First-principles data

Si2N2O (110) (sinoite structure) with an Ir (001) overlayer
functional: r2SCAN+rVV10
spacing: 1.72 Å

La2O3 (0001) (A-type sesquioxide structure) with a Ru (0001) overlayer
functional: r2SCAN+rVV10
spacing: 1.77 Å

Mo(110) on WSi-ended W5Si3(110) (W5Si3 structure)
functional: r2SCAN+rVV10
spacing: 2.00 Å

In2O3 (110) (bixbyite structure) with a Hf (0001) overlayer
functional: r2SCAN+rVV10
remark: the interface didn't stay intact
spacing: -0.45 Å